| compound | system | theory | shortest bond from adsorbate Ir to surface Ir [angstrom] | minimum adsorbate–surface C–Ir distance [angstrom] | minimum adsorbate–surface O–Ir distance [angstrom] | longest iridium-carbon bond length in the adsorbate [angstrom] | longest carbon-oxygen bond length in the adsorbate [angstrom] | longest iridium-oxygen bond length in the adsorbate [angstrom] |
|---|---|---|---|---|---|---|---|---|
| Ir(hfac)(CO)2 adsorbed on Ir(111) precovered with 5.6 CO per nm² | 1.61 nm² cell, hfac: hexafluoroacetylacetonate | rev-vdW-DF2 | 2.73 | 1.94 | 2.08 | 2.11 | 1.43 | 2.14 |